DFT results

DFT (r2SCAN) gives CoNi4 [Immm] a cell volume per atom of 10.5 Å^3/atom. DFT (PBEsol) predicts that LiH₃N₃C₃S₃Cl [R3m, no. 160] (remark: doubtful) has a CBM effective mass of 1.57 m₀. r2SCAN+rVV10 predicts that Cs₂Li₂NiPdSe₄ [Pmm2, no. 25] has a calculated band gap E_g of 0.65 eV. DFT (PBEsol) predicts that TiWO5 [Pmc21] (remark: without LO-TO splitting) has a maximum zone-center phonon frequency (no LO-TO splitting) of 1019 cm^-1.